First-principles data

Task: estimate the harmonic transition-state theory on optB88-vdW//rev-vdW-DF2 result for C₂H₆* dissociation to 2 CH₃* on the Al/Rh termination of RhAl(110) (remark: the same calculation in rev-vdW-DF2 missed its lab check on barriers).
Answer: lg(k_fwd/s⁻¹) at 200 °C -13.9, lg(k_fwd/s⁻¹) at 300 °C -9.5, lg(k_fwd/s⁻¹) at 400 °C -6.4, log10 of the reverse reaction rate per site in s⁻¹ at unit coverages and 300 °C -2.7 and common logarithm of the reaction probability per molecule striking the surface from the gas at 300 °C -21.2

Task: estimate the harmonic transition-state theory on r2SCAN+rVV10//rev-vdW-DF2 result for the reaction SiOCH(CH2N(CH3)2)(CH3)* → dmap* + Si* on Ni/Si-terminated NiSi(010) (axes b < a < c) (dmap: 1-dimethylamino-2-propoxide) (remark: the same calculation in rev-vdW-DF2 missed its lab check on barriers).
Answer: lg(k_fwd/s⁻¹) at 200 °C 2.4, lg(k_fwd/s⁻¹) at 300 °C 4.2, lg(k_fwd/s⁻¹) at 400 °C 5.5 and log10 of the reverse reaction rate per site in s⁻¹ at unit coverages and 300 °C 0.7